Cr3Co3Te2O16 (Cm, #8)
functional: r2SCAN+U
bulk-to-shear modulus ratio: 1.66
vl: 6.63 km/s
shear wave velocity: 3.83 km/s
mean acoustic wave velocity: 4.25 km/s
Debye characteristic temperature: 574 K
glass limit of κ_lat: 1.6 W/(m K)

Sr2MgIn (Cmcm)
functional: DFT-r2SCAN
E_form: -0.4 eV atom⁻¹

Au2Cu2Pd3 (C2/m, #12)
functional: DFT-r2SCAN
Im ε_inter at ħω = 3 eV: 10
Im ε_inter at ħω = 5 eV: 5.2

AlPt2MgSr2 (Ibam, #72)
functional: DFT-r2SCAN
Im ε_inter at ħω = 3 eV: 6.7
Im ε_inter at ħω = 5 eV: 3.7

Bi2Sn2PtSe2 (C2/m, #12)
functional: r2SCAN+rVV10
reflectance at 450 nm: 59 %
reflectance at 550 nm: 55 %
reflectance at 633 nm: 54 %
reflectance at 650 nm: 53 %

Sn3TeSeS (P21/m, #11)
functional: r2SCAN + SOC
energy separation of the spin-split valence bands: 0.00 meV
coefficient α of the SOC-induced valence-band spin splitting: 0.00 eV Å
spin splitting ΔCB: 0.00 meV
linear spin-splitting coefficient of the conduction band: 0.00 eV Å

CdHg4F12 (I4/mmm, #139)
functional: DFT-r2SCAN
plasma frequency ωp: 2.30 eV
root-mean-square Fermi velocity: 3.30 ×10⁵ m/s
ρλ: 32.6 ×10⁻¹⁶ Ω m²
ωp,min: 1.75 eV
ħω_p (max): 3.12 eV
best-axis ρλ: 20.1 ×10⁻¹⁶ Ω m²

PuFr3F7 (Cm, #8)
functional: DFT-HSE06
calculated band gap Eg: 3.9 eV